Computed values

Formula	Case	Functional	Remark	ΔE_removal at the most favorable site found, with any ligands drawn from the surface [eV]
initially bare Si(100), with buckled dimers (p(2×2)), after adsorbing 1.7 HF per nm²	removal of one surface atom as SiF2(g), 1.18 nm² cell	HSE06//r2SCAN+rVV10	not checked against measurements; an upper bound	5.30